DFT results

formula, symmetry, case, functional, remark, result
a-TiO2 (4.1 OH/nm²), -, "reaction O-H* + MoO2Cl2 → O-MoO2Cl* + HCl, 1.46 nm² supercell", optB88-vdW//r2SCAN+rVV10, r2SCAN+rVV10 missed its lab check on barriers; a higher saddle may lie on the way; one patch of a glass that a learned potential made, activation barrier from the adsorbed state 0.49 eV; transition-state energy relative to the separated reactants -0.78 eV
IrAl, Pm-3m, "free-standing 3.14 nm thick (100) film, 21 atomic layers, both faces Al-terminated, 300 K, current along [011]", r²SCAN, "not checked against measurements; magnetic here, unlike the bulk, perhaps spuriously", width-normalized ballistic conductance at ΔE_F = -0.2 eV 10.9 G₀/nm; width-normalized ballistic conductance at ΔE_F = -0.1 eV 11.6 G₀/nm; width-normalized ballistic conductance at ΔE_F = +0.1 eV 14.5 G₀/nm; width-normalized ballistic conductance at ΔE_F = +0.2 eV 17.2 G₀/nm
low-density a-InGaZnO4 (ρ = 5.24 g/cm³), -, "In atom (bonded to 5 O; to 4 O without the defect; 3.75 Å from the defect) at an O vacancy holding one H (charge -1; as H on metal; the missing O was bonded to 1 In, 1 Ga and 1 Zn; nearest metals Zn at 1.6 Å, Ga at 2.1 Å, In at 2.7 Å, In at 3.6 Å and In at 3.7 Å)", r²SCAN, "not checked against measurements; a learned potential made the glass; metals trap two of the electrons, and in HSE06 such forms are almost never as stable as charge +1; includes a lasting rearrangement of the glass; without the cell's charged background, about 0.2 eV higher per unit of positive charge; with the core hole its sign may differ", "initial-state contribution to the In 1s binding energy shift from the average over In atoms in the defect-free film -0.32 eV; In 1s binding energy shift without final-state effects, relative to the same atom in the absence of the defect -0.47 eV"
"OH-terminated m-HfO2(-111) (terminal OH: 2.3 nm⁻², bridging OH: 2.3 nm⁻²)", -, "surface O atom (bonded to 2 H and Hf; donating an H bond to O; 0.1 Å above the adsorbate-free surface's top heavy atom) beside reacted HI (split into I (on Hf) and H (on O)), 0.76 nm⁻² coverage", r2SCAN on r2SCAN+rVV10 geometries, other products may be lower, "ground-state QTAIM charge of O -1.32 e; Bader charge on O in the core-hole state, including the charge of the hole -1.03 e"
ScPt2Sn, Fm-3m, r2SCAN structure, PBEsol, the lattice has imaginary phonons at 295 K in one or more functionals, v_F (Fermi-surface average) 6.81 ×10⁵ m/s
amorphous In-Ga-Zn-O (In:Ga:Zn = 1:2:1), -, "Zn atom (bonded to 4 O; to 5 O without the defect; 2.51 Å from the defect) at an O vacancy holding one H (charge -1; as H on metal; the missing O was bonded to 1 In, 2 Ga and 1 Zn; nearest metals Ga at 1.8 Å, In at 2.0 Å, In at 2.2 Å, Zn at 2.5 Å and In at 3.2 Å)", HSE06 on r2SCAN geometries, "such values missed their lab check; a learned potential made the glass; the structure isn't a minimum in HSE06; metals trap two of the electrons, and in HSE06 such forms are almost never as stable as charge +1", C_Q (e²qQ/h) of ⁶⁷Zn 21.0 MHz
gaseous InMe(SH), -, name: methyl(sulfanyl)indium, ωB97X-D3(BJ), -, distance between the indium and carbon atoms 2.180 Å; distance between the indium and sulfur atoms 2.410 Å; θ_C-In-S 115 °
HCl-induced Ge–O bond rupture in the germanium model cluster GeH(GeH3)2–OH in aqueous media, -, "with 3 extra water molecules treated explicitly, 1 mol L⁻¹ preassembled etchant, via an associative pathway", r2SCAN-D4/SMD//B3LYP-D4, "this method missed its lab check; no saddle was found, so a constrained structure stands in for it", Gibbs free energy of TS2 (Ge–O bond cleavage) relative to the separated reactants at 25 °C 3.5 kJ/mol
Ru(10-11) with adsorbed CH3CH2CH2CH3, -, -, rev-vdW-DF2, -, "r_max(C–C), adsorbate-internal bonds 1.53 Å; carbon–hydrogen bond length in the adsorbate 1.14 Å"
TiSi2, "Fddd, No. 70", "0.2 at.% Ti-rich, lattice parameters ordered a < b < c", r2SCAN + transition-state theory with r2SCAN vibrations, this method missed its lab check on diffusion in compounds; leaves out a mechanism that could be faster; a lower path may exist, "local Arrhenius slope at 300 °C, as an activation energy, of the net-transport (not tracer) diffusivity of Ti in the b direction 3.35 eV; base-10 logarithm of the net-transport diffusion coefficient of titanium along [010], as distinct from its tracer value, in cm²/s at 100 °C -46.3; base-10 logarithm of the net-transport diffusion coefficient of titanium along [010], as distinct from its tracer value, in cm²/s at 300 °C -30.5; base-10 logarithm of the net-transport diffusion coefficient of titanium along [010], as distinct from its tracer value, in cm²/s at 400 °C -26.1; frequency factor D_0 of the titanium net-transport diffusivity (not the tracer value), b-axis direction 0.09 cm²/s; activation volume ΔV* of the net-transport diffusion coefficient of Ti along b (not the tracer coefficient) 0.60 atomic volumes"
Si vacancy near the interface of SiO2 on the polar faces of 4H-SiC (model 4), -, "3.8 Å into the 4H-SiC from interface 2, the C face, (000-1), of 4H-SiC against SiO2, at a site bonded to 4 C, Fermi level at the VBM of 4H-SiC, against Si", HISS, one site in one model; not checked against measurements, formation energy (q = -1) 10.01 eV; formation energy (q = -2) 12.74 eV; formation energy (q = -3) 15.96 eV; formation energy (q = -4) 19.69 eV
polar orthorhombic (Pca21) Hf0.5Zr0.5O2 with Gd on 6.25% of the cation sites and compensating vacancies on 1.56% of the O sites, -, "(111) film at -3% biaxial strain, one quasi-random Hf15Zr15Gd2O63 cell, uniform polarization reversal with oxygen crossing the cation planes, through Pbcm", HSE06 on r2SCAN+rVV10 geometries, not checked against measurements, polarization reversal barrier 137.4 meV per formula unit
13-cation-layer rutile (P42/mnm) GeO2(001) slab in vacuum, -, pristine surface, one-shot HSE06 on r2SCAN+rVV10 orbitals and geometries, not checked against measurements; the k-mesh can miss a band edge, "ionization energy averaged over both surfaces 8.06 eV; depth of the conduction band minimum below the vacuum level, averaged over both faces 5.44 eV; calculated E_g (counting any surface states) 2.6 eV"
"CH3CNHCH2* -> CH3CNCH2* + H* on δ-Ni2Si(100) with Ni termination, in the b < a < c setting", -, -, RPBE//rev-vdW-DF2, not checked against measurements, reaction energy with each species adsorbed separately 0.30 eV
gas-phase reaction CH2CHCHCHCCH → CHCCHCHCCH + H2, -, -, ωB97M(2)//PBE0-D3(BJ), not checked against measurements, ΔH_rxn at 298 K 184.3 kJ/mol
an isolated pair of neutral V and I atoms, -, lowest electronic state found, scalar-relativistic r2SCAN, -, energy gap between the two lowest electronic configurations found at 1.3 Å 0.30 eV; energy gap between the two lowest electronic configurations found at 1.4 Å 0.22 eV; energy gap between the two lowest electronic configurations found at 1.5 Å 0.35 eV; energy gap between the two lowest electronic configurations found at 1.6 Å 0.35 eV; energy gap between the two lowest electronic configurations found at 1.8 Å 0.22 eV; energy gap between the two lowest electronic configurations found at 2 Å 0.09 eV
the gas-phase dissociative ionization e⁻ + WO2H(OiPr) → W(O)H(OiPr) + O⁺ + 2 e⁻, -, -, ωB97M-V//ωB97X-D3(BJ), not checked against measurements, thermochemical threshold at 0 K 21.07 eV
gaseous PO2⁻, -, "singlet, anion of: phosphorus dioxide", ωB97X-D3(BJ), -, Hirshfeld charge on P 0.01 e; Hirshfeld (stockholder) charge of each O atom -0.51 e
monoclinic ZrO2, P21/c, "interstitial N, charge +1, atom: O with 1 N at 1.46 Å and 3 Zr at 2.15 to 2.39 Å, 1.5 Å from the defect", r2SCAN ΔSCF, such values missed their lab check, O 1s core-level shift relative to the same site in the perfect crystal 2.35 eV; O 1s core-level shift with respect to the site-averaged pristine bulk value 2.13 eV; initial-state contribution to the O 1s core-level shift relative to the same site in the perfect crystal 2.25 eV; ΔE_B(O 1s) due to final-state effects (vs. the same site in the pristine host) 0.10 eV
a Si dangling bond (backed by two Si and one Ge) near the interface of HfO2/SiO2 on Si0.75Ge0.25(001) strained to Si, -, "0.4 Å into the Si0.75Ge0.25 from interface 1, the upper (001) face of Si0.75Ge0.25 against SiO2, total charge 0, reaction: Si• + H2O → Si-OH + H", r²SCAN, "one path at one site in one model; the released atom ends up bonded, not free; an end point may not be fully relaxed; the start differs between HSE06 and r2SCAN; only H's modes are counted; not checked against measurements", "ZPE(TS) − ZPE(initial state), H isotope -0.239 eV; ZPE correction to the forward barrier (D) -0.169 eV; ZPVE correction to the reverse reaction barrier with H -0.109 eV; zero-point energy correction to the reverse barrier for deuterium -0.077 eV; ZPE correction to the reaction energy (H) -0.130 eV; zero-point energy correction to the reaction energy, with deuterium -0.092 eV"
gaseous RhCp(py), -, name: (cyclopentadienyl)(pyridine)rhodium, binary-encounter-Bethe (BEB) theory on Hartree-Fock orbitals with an ωB97M-V threshold, not checked against measurements; Hartree-Fock's electronic state may differ from DFT's, Maxwellian-averaged ionization rate coefficient at an electron temperature of 2 eV 1.2e-15 m³/s; Maxwellian-averaged ionization rate coefficient at an electron temperature of 3 eV 7.5e-15 m³/s; Maxwellian-averaged ionization rate coefficient at an electron temperature of 5 eV 4.1e-14 m³/s; Maxwellian-averaged ionization rate coefficient at an electron temperature of 10 eV 2e-13 m³/s
Al substituting for one Pd atom at a depth of 3.9 Å in Pd(100), -, -, BEEF-vdW on rescaled rev-vdW-DF2 geometries, the same calculation in rev-vdW-DF2 missed its lab check on pure metals, substitutional energy of Al at the Pd site (μ_Al and μ_Pd from the pure solids) -2.73 eV
Mo interstitial in a-In2O3, -, "q = +6, midgap Fermi level, mean over the most stable site in each supercell", r²SCAN, not checked against measurements; a learned potential made the glass, solution energy referenced to bulk Mo -6.80 eV; E_sol (ref. free Mo atom) -12.42 eV
the reaction Ta(NH2)Cl5* + H* → Ta(NH2)Cl4* + HCl* on N-terminated ε-TaN(10-11), -, -, r2SCAN+rVV10//rev-vdW-DF2, "the same calculation in rev-vdW-DF2 missed its lab check; only an estimate, as no saddle converged; a reactant or product has no intact minimum", transition-state energy relative to the separately adsorbed reactants 3.71 eV